First-principles data

| Compound | Space group | Theory | Enthalpy of formation [eV/atom] |
|---|---|---|---|
| Ru3Sr2BaO9 | P4/mmm | MACE-MPA-0 (machine-learned potential) | -1.88 |
| AgScBr4 | P2/m | LDA | -1.52 |